tetragonal AcCoC₂ in P4₁, tetragonal by r2SCAN+rVV10 => V/N 14 Å³ per atom
rhombohedral Cs₆BeBi₂Te in R3̄m, rhombohedral by r2SCAN+rVV10 => V/N 53 Å³ per atom